Computed values

compound; space group; system; theory; remark; result
beta-nickel monohydride; -; (001) face, 5.6 Å slab; PBE; doubtful; DOS within ~0.2 eV of EF 0.629 states/eV per atom
rhombohedral NiRu; R-3m; neutral nickel vacancy (V_Ni), supercell size: 32 atoms, chemical potential limit: Ni-rich; PBE; doubtful: it includes the strain energy of another functional's geometry; energy of formation 1.66 eV